compound; space group; functional; net magnetic moment μ [μB/atom]
BaMn2(PO4)2; R-3; r2SCAN+U; 0.0